First-principles data

## FeGaMn2 [Fm-3m, #225]
r2SCAN meta-GGA results
states at the Fermi level: 0.56 per eV per atom

## CaGa2Ni [Cmcm, #63]
r2SCAN meta-GGA results
states at the Fermi level: 0.45 per eV per atom

## AuPbSb [P63mc]
r²SCAN+rVV10 results
states at the Fermi level: 0.22 per eV per atom

## Sb3Sc10Te3 [P-62m, #189]
r2SCAN meta-GGA results
states at the Fermi level: 0.49 per eV per atom